{"compound": "InGaZnO4 in the amorphous phase", "system": "Zn atom (neighbours O at 1.88, 1.99 and 2.05 Å; H at 1.66 Å; nearest metal In at 3.01 Å; 1.66 Å from the defect) at an O vacancy holding one H (charge +1; as H on metal; the missing O was bonded to 3 In and 1 Zn; nearest metals Zn at 1.8 Å, In at 2.1 Å, In at 2.4 Å, In at 2.5 Å and Ga at 3.6 Å)", "method": "HSE06 ΔSCF on r²SCAN geometries", "remark": "not checked against measurements; a learned potential made the glass; without the cell's charged background, about 0.2 eV higher per unit of positive charge", "Zn 2p core-level binding energy shift relative to the Zn average in the defect-free film [eV]": 0.38}